{"formula": "SrTiGeO₅", "sg": "P2₁/c, No. 14", "xc": "r2SCAN", "quadrupole coupling size (Ti) [MHz]": 50.4, "highest NQR line (Ti) [MHz]": 10.7, "field gradient Vzz (Ge) [×10²¹ V/m²]": 1.71, "field gradient's asymmetry (Ge)": 0.62, "quadrupole coupling size (Ge) [MHz]": 8.10, "highest NQR line (Ge) [MHz]": 1.31}
{"formula": "MnPd₅Zn₄", "sg": "P4/mmm, No. 123", "xc": "r2SCAN", "elastic constant (C11) [GPa]": 249, "elastic constant (C12) [GPa]": 89.0, "elastic constant (C13) [GPa]": 134, "elastic constant (C33) [GPa]": 198, "elastic constant (C44) [GPa]": 89.0, "elastic constant (C66) [GPa]": 56.4}
{"formula": "AgGeTeSe", "sg": "P4mm, No. 99", "xc": "r2SCAN+rVV10", "electrons per atom (filled shells, Ag 4d)": 9.8, "band centre from the Fermi level (filled shells, Ag 4d) [eV]": -3.80, "electrons per atom (filled shells, Ge 4s)": 1.6, "band centre from the Fermi level (filled shells, Ge 4s) [eV]": -8.24, "electrons per atom (filled shells, Ge 4p)": 2.3, "electrons per atom (filled shells, Te 5s)": 1.8}
{"formula": "Na3Rh2VS6", "sg": "C2/m", "xc": "HSE06", "theoretical least direct gap [eV]": 2.20}